Calculated properties

formula & space group & theory & bulk modulus [GPa] \\
\hline
ZrTiSi$_2$ & Pmn2$_1$, orthorhombic & PET-MAD-S 1.6 (machine-learned potential) & 132 \\